DFT results

[r²SCAN+rVV10] C5H8O4 [P21/c]: volumetric mass density = 1.42 g/cc, energy relative to competing phases = 226 meV atom⁻¹, E_coh per atom = 4.56 eV/atom
[r2SCAN] tetragonal BeZnSi₂P₄ [I4̄]: volumetric mass density = 2.97 g/cc, energy relative to competing phases = 10 meV atom⁻¹, E_coh per atom = 3.94 eV/atom
[r²SCAN+rVV10] RhAs [Pnma]: volumetric mass density = 9.56 g/cc, energy relative to competing phases = 14 meV atom⁻¹, E_coh per atom = 4.98 eV/atom, Fermi-level density of states = 0.42 per eV per atom; vs experiment: density 9.72 g/cm³ (cherepanovite)
[r2SCAN] rhombohedral LiTaN₂ [R3̄m]: volumetric mass density = 8.61 g/cc, energy relative to competing phases = 47 meV atom⁻¹, E_coh per atom = 6.01 eV/atom
[r2SCAN] Y5CuS4 [C2/m]: volumetric mass density = 4.89 g/cc, energy relative to competing phases = 18 meV atom⁻¹, E_coh per atom = 5.49 eV/atom, Fermi-level density of states = 0.43 per eV per atom
[r2SCAN] Ca2AlF7 [Pnma]: volumetric mass density = 3.12 g/cc, energy relative to competing phases = 1 meV atom⁻¹, E_coh per atom = 5.48 eV/atom
[r2SCAN] orthorhombic Y₃Ni₆Ge₅ [Immm]: volumetric mass density = 7.52 g/cc, energy relative to competing phases = 55 meV atom⁻¹, E_coh per atom = 4.91 eV/atom, Fermi-level density of states = 0.72 per eV per atom
[r2SCAN] rhombohedral K₂PtIn [R3m]: volumetric mass density = 3.84 g/cc, energy relative to competing phases = 45 meV atom⁻¹, E_coh per atom = 2.73 eV/atom, Fermi-level density of states = 0.51 per eV per atom
[r2SCAN] trigonal Ni₂Ga₃ [P3̄m1]: volumetric mass density = 7.98 g/cc, energy relative to competing phases = -36 meV atom⁻¹, E_coh per atom = 3.99 eV/atom, Fermi-level density of states = 0.26 per eV per atom
[r2SCAN] wurtzite-stannite Cu₂MgSiS₄: volumetric mass density = 3.43 g/cc, energy relative to competing phases = 2 meV atom⁻¹, E_coh per atom = 4.09 eV/atom; vs experiment: density 3.392 g/cm³ (orthorhombic, from X-ray cell)
[r2SCAN] orthorhombic La₃Au₄Al₄ [Immm]: volumetric mass density = 8.62 g/cc, energy relative to competing phases = 9 meV atom⁻¹, E_coh per atom = 4.43 eV/atom, Fermi-level density of states = 0.64 per eV per atom
[r2SCAN] double perovskite Sr₂LuNbO₆: volumetric mass density = 6.50 g/cc, energy relative to competing phases = -47 meV atom⁻¹, E_coh per atom = 6.54 eV/atom
[r2SCAN] monoclinic Cu₂CdSiSe₂S₂ [C2]: volumetric mass density = 4.93 g/cc, energy relative to competing phases = 12 meV atom⁻¹, E_coh per atom = 3.61 eV/atom
[r2SCAN] monoclinic Ca₂Ni₆As₅ [C2/m]: volumetric mass density = 6.70 g/cc, energy relative to competing phases = 100 meV atom⁻¹, E_coh per atom = 4.10 eV/atom, Fermi-level density of states = 0.56 per eV per atom
[r2SCAN] orthorhombic KRhCd₃ [Imma]: volumetric mass density = 5.74 g/cc, energy relative to competing phases = 27 meV atom⁻¹, E_coh per atom = 2.03 eV/atom, Fermi-level density of states = 0.29 per eV per atom
[r2SCAN] orthorhombic Zr₃AlC [Cmcm]: volumetric mass density = 5.70 g/cc, energy relative to competing phases = 2 meV atom⁻¹, E_coh per atom = 6.34 eV/atom, Fermi-level density of states = 0.67 per eV per atom
[r2SCAN] monoclinic NiPdSn₂ [P2₁/m]: volumetric mass density = 9.17 g/cc, energy relative to competing phases = 42 meV atom⁻¹, E_coh per atom = 4.13 eV/atom, Fermi-level density of states = 0.38 per eV per atom
[r²SCAN+U] orthorhombic Cr₂SnTeO₈ [Cmmm]: volumetric mass density = 6.09 g/cc, energy relative to competing phases = 44 meV atom⁻¹
[r2SCAN] cubic ZnO [F4̄3m]: volumetric mass density = 5.70 g/cc, energy relative to competing phases = 9 meV atom⁻¹, E_coh per atom = 3.76 eV/atom; vs experiment: ZnO (P63mc): cohesive energy 728.18 kJ/mol (standard enthalpy of atomisation at 298 K); ZnO (wurtzite, P63mc): density 5.7 g/cm³ (300 K)
[r2SCAN] tetragonal Fe₃Pt₇ [P4/mmm]: volumetric mass density = 17.54 g/cc, energy relative to competing phases = 1 meV atom⁻¹, E_coh per atom = 5.68 eV/atom, Fermi-level density of states = 0.61 per eV per atom
[r²SCAN+rVV10] tetragonal Ag₂CuTaTe₄ [P4̄2m]: volumetric mass density = 6.79 g/cc, energy relative to competing phases = -4 meV atom⁻¹, E_coh per atom = 3.85 eV/atom
[r²SCAN+rVV10] orthorhombic Sr₂YCu₃O₇ [Pmmm]: volumetric mass density = 5.89 g/cc, energy relative to competing phases = 18 meV atom⁻¹, E_coh per atom = 5.26 eV/atom, Fermi-level density of states = 0.18 per eV per atom
[LDA] B2 ZrPd [Pm-3m]: volumetric mass density = 9.30 g/cc, energy relative to competing phases = 79 meV atom⁻¹, Fermi-level density of states = 1.15 per eV per atom
[r2SCAN] monoclinic K₃Zn₂O₄ [C2/c]: volumetric mass density = 3.57 g/cc, energy relative to competing phases = 53 meV atom⁻¹, E_coh per atom = 3.29 eV/atom, Fermi-level density of states = 0.55 per eV per atom
[PBEsol] Ta4MoAs4 [I4/m]: volumetric mass density = 11.62 g/cc, energy relative to competing phases = 3 meV atom⁻¹, Fermi-level density of states = 0.37 per eV per atom
[r2SCAN] triclinic Rh₃Ge₂Si [P1]: volumetric mass density = 9.34 g/cc, energy relative to competing phases = 77 meV atom⁻¹, E_coh per atom = 5.37 eV/atom, Fermi-level density of states = 0.15 per eV per atom
[r2SCAN] monoclinic Cu₂ZnSnSeS₃ [Cm]: volumetric mass density = 4.91 g/cc, energy relative to competing phases = 16 meV atom⁻¹, E_coh per atom = 3.52 eV/atom
[r2SCAN] hexagonal CuPbAs [P6̄m2]: volumetric mass density = 8.84 g/cc, E_coh per atom = 3.23 eV/atom, Fermi-level density of states = 0.21 per eV per atom
[r²SCAN+rVV10] rhombohedral GaAlP₂ [R3m]: volumetric mass density = 3.25 g/cc, energy relative to competing phases = 3 meV atom⁻¹, E_coh per atom = 4.09 eV/atom
[r²SCAN+rVV10] rhombohedral Sc₁₆O₁₅ [R3̄m]: volumetric mass density = 4.56 g/cc, energy relative to competing phases = 66 meV atom⁻¹, E_coh per atom = 6.65 eV/atom, Fermi-level density of states = 0.47 per eV per atom
[r²SCAN+rVV10] kesterite Ag₂ZnGeSe₄: volumetric mass density = 5.70 g/cc, energy relative to competing phases = 6 meV atom⁻¹, E_coh per atom = 3.24 eV/atom
[r2SCAN] GaZr4N3 [P63/mmc]: volumetric mass density = 7.03 g/cc, energy relative to competing phases = 33 meV atom⁻¹, E_coh per atom = 6.61 eV/atom, Fermi-level density of states = 0.24 per eV per atom